Q: What does r2SCAN+rVV10 give for a free-standing (001) film of 6 cation layers cut from polar orthorhombic (Pca21) HfO2 (polar axis c, with 1 × (Cl⁻ added on the positive face and H⁺ added on the negative face) per 26 Å² cell) (remark: not checked against measurements)?
A: The eff. coordination no., cation layer 1 from the positive-polarization side is 5.5, the eff. coordination no., cation layer 2 from the positive-polarization side is 7.1, the eff. coordination no., cation layer 3 from the positive-polarization side is 6.8, the eff. coordination no., cation layer 4 from the positive-polarization side is 6.8, the eff. coordination no., cation layer 5 from the positive-polarization side is 6.7 and the eff. coordination no., cation layer 6 from the positive-polarization side is 5.8.

Task: estimate the r2SCAN+rVV10 result for an unsupported 4-cation-layer (001) slab cleaved from ferroelectric o-ZrO$_{2}$ (Pca21) (polar axis c, in-plane lattice relaxed, with areas as cut, bare, faces named by its polarization as cut) (remark: not checked against measurements; the film left that phase as it relaxed, and what it became depends on the search).
Answer: eff. coordination no., cation layer 1 from the positive-polarization side 5.1, eff. coordination no., cation layer 2 from the positive-polarization side 6.2, eff. coordination no., cation layer 3 from the positive-polarization side 6.2 and eff. coordination no., cation layer 4 from the positive-polarization side 5.1

Q: What does r2SCAN+rVV10 give for a freestanding Hf$_{0.5}$Zr$_{0.5}$O$_{2}$ membrane with (211) faces and 4 cation layers, derived from the antipolar orthorhombic Pbca polymorph (indexed on a 10.0 × 5.2 × 5.1 Å cell, Hf and Zr in alternate planes, bare) (remark: not checked against measurements)?
A: The effective coordination number CN_eff for cation plane 1, starting from the termination with the higher vacuum level is 5.7, the effective coordination number CN_eff for cation plane 2, starting from the termination with the higher vacuum level is 6.8, the effective coordination number CN_eff for cation plane 3, starting from the termination with the higher vacuum level is 6.8 and the effective coordination number CN_eff for cation plane 4, starting from the termination with the higher vacuum level is 5.7.

Task: estimate the r2SCAN+rVV10 result for the 6-cation-layer free-standing (0001) slab of hexagonal wurtzite ZnO (P63mc) (bare, faces named by its polarization as cut) (remark: not checked against measurements; the film left that phase as it relaxed, and what it became depends on the search).
Answer: eff. coordination no., cation layer 1 from the positive-polarization side 3.1, eff. coordination no., cation layer 2 from the positive-polarization side 3.2, eff. coordination no., cation layer 3 from the positive-polarization side 3.2, eff. coordination no., cation layer 4 from the positive-polarization side 3.2, eff. coordination no., cation layer 5 from the positive-polarization side 3.2 and eff. coordination no., cation layer 6 from the positive-polarization side 3.1

Q: What does r2SCAN+rVV10 give for a free-standing (110) film of 7 cation layers cut from zinc blende (F-43m) AlN (indexed on a 4.4 × 4.4 × 4.4 Å cell, bare) (remark: not checked against measurements)?
A: The layer-resolved ECoN averaged over both slab faces, cation layer 1 from the surface is 3.0, the layer-resolved ECoN averaged over both slab faces, cation layer 2 from the surface is 4.0, the layer-resolved ECoN averaged over both slab faces, cation layer 3 from the surface is 4.0 and the layer-resolved ECoN averaged over both slab faces, cation layer 4 from the surface is 4.0.

Task: estimate the r2SCAN+rVV10 result for a free-standing fluorite (Fm-3m) CeO$_{2}$(100) slab with 6 cation layers (with 2 H2O taken up on each face per 29 Å² cell) (remark: not checked against measurements).
Answer: layer-resolved ECoN averaged over both slab faces, cation layer 1 from the surface 7.9, layer-resolved ECoN averaged over both slab faces, cation layer 2 from the surface 7.9 and layer-resolved ECoN averaged over both slab faces, cation layer 3 from the surface 8.0

Task: estimate the r2SCAN+rVV10 result for a free-standing (100) film of 6 cation layers cut from rutile (P42/mnm) TiO2 (2×2 cell, with 1 × (O replaced by 2 F) on each face per 54 Å² cell) (remark: not checked against measurements).
Answer: effective coordination number CN_eff for cation plane 1, starting from the termination with the higher vacuum level 4.4, effective coordination number CN_eff for cation plane 2, starting from the termination with the higher vacuum level 5.7, effective coordination number CN_eff for cation plane 3, starting from the termination with the higher vacuum level 5.9, effective coordination number CN_eff for cation plane 4, starting from the termination with the higher vacuum level 5.9, effective coordination number CN_eff for cation plane 5, starting from the termination with the higher vacuum level 5.6 and effective coordination number CN_eff for cation plane 6, starting from the termination with the higher vacuum level 4.4